Calculations on gaseous GeCl2(NMe3) (name: dichloro(trimethylamine)germanium) with binary-encounter-Bethe (BEB) theory on Hartree-Fock orbitals with an ωB97M-V threshold (remark: not checked against measurements) yield a Maxwellian EII rate coefficient at kT_e = 2 eV of 5.5e-16 m³/s, a Maxwellian EII rate coefficient at kT_e = 3 eV of 4.2e-15 m³/s, a Maxwellian EII rate coefficient at kT_e = 5 eV of 2.7e-14 m³/s and a Maxwellian EII rate coefficient at kT_e = 10 eV of 1.4e-13 m³/s. With r2SCAN+rVV10, we obtain for a Zr atom (in C12H33N4Zr; bonded to 4 N, and to O of the surface) of reacted Zr(NEtMe)4 (turned into C12H33N4Zr (with H from the slab, on O)) on (0001) face of low quartz (α-SiO$_{2}$), terminated by geminal silanols at 9.7 per nm² (surface coverage 0.70 nm⁻²) (remark: other products may be lower) a min. Zr-N bond distance of 2.03 angstrom, a largest bond length d(Zr–N) of 2.41 angstrom, an adsorbate–surface Zr–O bond length of 2.26 angstrom and a z coordinate relative to the highest non-hydrogen atom of the slab without adsorbate of 2.6 angstrom. Calculations on the ionization of C$_{2}$H$_{7}$O$_{7}$P$_{2}$⁻ to its conjugate base C$_{2}$H$_{6}$O$_{7}$P$_{2}$²⁻ and H⁺ in aqueous solution (ligand, in any protonation state: 1-hydroxyethane-1,1-diphosphonate) with ωB97M-V/SMD//B3LYP-D4 with no outer waters and a literature proton hydration energy (remark: this method missed its lab check; the method's mean absolute error on like measurements is 3.0 log units) yield a pK_a at 25 °C of 4.6 and a Δ$_{r}$G° at 25 °C of 26.5 kJ mol⁻¹. With HSE06 on r2SCAN geometries, we obtain for an O atom (bonded to 4 In at 2.12 to 2.27 Å) in amorphous indium gallium oxide with an atomic In:Ga ratio of 3:1 (non-defective cell, melt-quench realization 4) (remark: such values missed their lab check; a learned potential made the glass) a ¹⁷O QCC (C_Q) of 2.33 MHz. With r2SCAN+rVV10, we obtain for one H2O molecule in Ta$_{2}$O$_{5}$ in the amorphous state (closest guest–host pair H···O at 1.80 Å, in one cell's bottleneck, bounded by a ring of 7 Ta plus 7 O and centred 1.98 Å from the nearest atom of the glass without the guest) (remark: a learned potential made the glass; bonds of the glass change; for the intact gas, which may also react with the glass; one of the path's saddles is unconfirmed, so the barrier may be too low; a lower path may be missing) a jump length across the barrier of 1.7 angstrom, a maximum net displacement of a glass atom in the jump over the barrier of 1.5 angstrom, a single-hop migration barrier from the shallower site (coarser settings) of 0.43 eV and a ΔE‡ for that one hop from the deeper to the shallower site (coarser settings) of 1.31 eV. With HSEsol, we obtain for $\mathrm{Sn_{Ga}}$–$\mathrm{Li_{Zn}}$ in IGZO (space group P2/m, No. 10) (cation-ordered supercell, global-minimum configuration found per charge state) (remark: the pair may not be bound; the supercell may bias an open shell's anisotropy; not checked against measurements) a P$_{min}$ (q = +2, E$_{F}$ at VBM), lowest principal value of the elastic dipole tensor P$_{ij}$ (P > 0 for expansion) of 7.1 eV, an elastic dipole tensor, middle principal component, q = +2, E$_{F}$ at VBM, positive if the defect expands the lattice of 10.7 eV and a largest principal elastic dipole component, q = +2, Fermi level referenced to and set at the VBM (positive sign for lattice dilation) of 19.8 eV. With PBEsol with a finer k-mesh on r2SCAN+rVV10 geometries, we obtain for a shorted capacitor of wurtzite Al0.67Sc0.33N (0001) between Ti-ended TiN(111) electrodes (8 cation planes thick, ordered alloy with zigzag chains of the rarer cation, rock-salt TiN strained to fit the film, abrupt single-domain model) (remark: the same calculation in HSE06 missed its lab check; the electrode is strained by up to 5.6%) an electron barrier height for polarization directed away from the interface of 0.55 eV, a Schottky barrier for electrons Φ$_{Bn}$ (P toward the contact) of 1.51 eV, a depth of the valence-band maximum below the electrode Fermi level (P away from the interface) of 2.37 eV and an E$_{F}$ − E$_{V}$ at the interface that the polarisation points towards of 1.40 eV. With r2SCAN-D4//ωB97X-D3(BJ), we obtain for the reaction AlH$_{2}$(NiPr$_{2}$)(g) + e⁻ → AlH(NiPr$_{2}$)(g) + H⁻(g) (remark: not checked against measurements) a 0 K thermochemical limit for the reaction of 2.76 eV. With r2SCAN meta-GGA, we obtain for interstitial H in non-crystalline In-W oxide of metal ratio In:W = 14:1 (+1 charge state, OH with O bonded to In×3 (2.19/2.22/2.62 Å), d(H···O) = 2.18 Å to the next O) (remark: a learned potential made the glass; this method's wavenumbers just missed their lab check) an ω(O-H), harmonic stretch of 3653 cm^-1, a R_O-H of 0.972 angstrom and a Q$_{B}$(H) of 0.60 e. Calculations on 1/6[11$\bar{2}$](111) slip in indium antimonide (space group F$\bar{4}$3m, No. 216) (twinning GSFE path, glide set, starting from a crystal with an intrinsic stacking fault on the adjacent plane) with HSE06 on r2SCAN geometries (remark: not checked against measurements; the cell has little or no gap) yield an unstable stacking-fault energy with the perfect crystal as zero, atoms relaxed only normal to the slip plane of 943 mJ/m² and a generalised planar fault energy at full slip, measured from the fault-free crystal, with relaxation restricted to the normal direction of 34.7 mJ/m². Calculations on the unimolecular decomposition of WH$_{2}$F(g) to WHF(g) and H(g) with B2GP-PLYP-D3(BJ)//ωB97X-D3(BJ) (remark: not checked against measurements) yield a 0 K bond dissociation energy of 3.00 eV. Calculations on an O atom (bonded to 2 Si at 1.64 Å with an angle of 122°; 2.6 Å from the defect's centre; 2.6 Å into the amorphous SiO2 from the interface) at an O vacancy (charge 0; 2.2 Å into the amorphous SiO2 from the interface) in a stack of SiO$_{2}$-on-silicon system with (111) substrate orientation with HSE06 ΔSCF (remark: atoms' shifts narrowly missed their lab check; one small model of the interface) yield an oxygen 1s binding energy minus its average over the interior of the amorphous SiO$_{2}$ lacking the defect of -0.64 eV. With RPBE on r2SCAN+rVV10 geometries, we obtain for single Cs atom on freestanding 1T-PtS$_{2}$ monolayer with one S vacancy in the top S layer (remark: not checked against measurements) an E$_{b}$(top→bottom) through the sheet, referenced to the landing site of 6.09 eV and a ΔE‡ for upward passage through the sheet, relative to the landing site on the lower face of 5.88 eV. Calculations on the reaction C4H4N* + H2O → pyrrole + OH* at a full inhibitor layer of pyrrole (bound by pyrrole + OH* → C4H4N* + H2O; 3.3 per nm²) on amorphous HfO$_{2}$ film surface with an areal OH density of 6.7/nm² (10 Pa gas pressure, 1.19 nm² cell) with transition-state theory on HSE06-D3(BJ)//r2SCAN+rVV10 (remark: r2SCAN+rVV10 missed its lab check on layers' densities and losses; one patch of a glass that a learned potential made) yield an E$_{a}$,des of the gaseous product at 250 °C (Arrhenius) of 0.94 eV and a log10[k$_{des}$(product) (s⁻¹)] at 250 °C of 7.6. With RPBE//r2SCAN+rVV10, we obtain for the reaction C6H18NSi2* + H2 → SiMe3(NHSiMe3) + H* at a full inhibitor layer of hexamethyldisilazane (bound by SiMe3(NHSiMe3) → Si2C6H18N* + ½ H2; 1.7 per nm²) on bare TiN(100) slab (1.78 nm² periodic slab model) (remark: r2SCAN+rVV10 missed its lab check on layers' densities and losses) an activation barrier from the adsorbed state of 0.51 eV, a transition-state level, with the zero of energy at the separated reactants of 0.52 eV, a reaction energy from the separated reactants to the adsorbed products of -0.16 eV, a reaction energy from the separated reactants to the separated products of -1.66 eV and a product desorption energy of -1.51 eV. With rev-vdW-DF2, we obtain for atomic O on the Si-terminated tetragonal MoSi2(112) surface (1.2 O/nm², most stable site) a largest host-lattice atomic displacement u$_{max}$ of 0.31 angstrom and an E$_{strain}$(host) of 0.33 eV. Calculations on the etch step (*Si)2(*SiH)Si(OH) + H2O(g) + H2O(g) → (*Si)(*SiH)Si(OH)2 + *SiH + H2O(g) (H2O breaking the Si-Si back bond, with a second H2O as the proton's relay) on Si(100)-(2×1), with one OH and one H on each dimer, and every OH on the same side of the row (1.18 nm² cell) with ωB97M-V//r2SCAN+rVV10 (remark: not checked against measurements) yield an initial-state coadsorption energy E$_{coads}$ for both molecules (negative values indicate binding) of -1.21 eV, a reaction energy from the separated reactants to the separated products of -0.48 eV, an overall reaction energy at the most favorable site found, separated reactants to separated products of -0.63 eV and a reaction energy before product desorption, relative to the separated reactants of -1.04 eV. Calculations on randomly placed Si vacancies in Ni2Si (space group Pnma) (3.1 per 100 lattice sites, or 9% of the Si sites) with LDA on PBEsol geometries yield a N(E$_{F}$) of 0.35 states/(eV atom). With r2SCAN meta-GGA, we obtain for titanium on the silicon sublattice at the Si core of a vacancy-type Frank partial in silicon carbide (space group P6$_{3}$mc, No. 186) (4H polytype, b = 1/4[0001], u = ⟨11-20⟩, stacking-fault plane (0001), lowest-energy core model found, linear defect density 1 per 12.3 Å) a shortest bond length of Ti at the dislocation core in the 0 charge state of 1.98 angstrom, a Löwdin Q(Ti), core site, charge state 0 of 1.09 e, a separation between the most favourable binding site and the centre of the dislocation core in charge state 0 of 1.6 angstrom and a ΔV/V (Voronoi) of its most favorable site in the clean core (q = 0) of 11.2 %. With PW6B95-D3(BJ)//ωB97X-D3(BJ), we obtain for the gas-phase reaction MoOCl4 + cyclo[CH2SiH2CH2SiH2] → MoO(CH2SiH2CH2SiH2Cl)Cl3 (second reactant: a molecular model of a carbosilane ring of two Si; surface modeled: a low-k organosilicate) (remark: not checked against measurements) a H(products) − H(reactants) at 298 K of -105.8 kJ mol⁻¹. Calculations on Ca2Cu (space group Pnma) (r2SCAN structure, axes b < a < c) with r2SCAN meta-GGA (remark: without dispersion, so weakly bound layers or chains may lie too far apart) yield a Fermi velocity averaged over the Fermi surface of 4.81 ×10⁵ m/s. Calculations on B migration by the interstitial mechanism in wurtzite GaN (space group P63mc) (path: the lowest for long-range travel within one plane, charge +1) with HSE06 hybrid DFT (remark: a rival form or path lies close; not checked against measurements) yield a ΔV$_{m}$ (> 0 if the migration barrier rises under compression) of -5.1 Å^3, a slope of migration energy vs. tensile biaxial strain in the (001) plane of 279 meV/%, a minimum strain derivative of the migration barrier over orientations, uniaxial stress along [100] (tensile strain positive) of 54 meV/% and a maximum strain derivative of the migration barrier over orientations, uniaxial stress along [100] (tensile strain positive) of 176 meV/%. Calculations on adsorbed HfCl$_{4}$ on bare Nb(110) (coverage 0.81 per nm², reacted: split into HfCl2 (on Nb) and 2 × Cl (on Nb), 2 Hf-Cl bonds opened) with vdW-DF2 (remark: the same calculation in r2SCAN+rVV10 missed its lab check; other products may be lower) yield an adsorption energy of the reacted state relative to the gas-phase molecule (negative if exothermic) of -1.92 eV. With r2SCAN meta-GGA, we obtain for N_i at the asymmetric 70° GB (10 $\bar{6}$ $\bar{4}$ 1)/(8 $\bar{6}$ $\bar{2}$ $\bar{9}$), hcp Ru (site ranked 1 of 130 by stability with a machine-learned interatomic potential (1 = most stable), 0.99 solute atoms/nm²) (remark: not checked against measurements) an energy change on moving the solute from its most stable site in bulk Ru to this site (negative if bound) of -2.23 eV.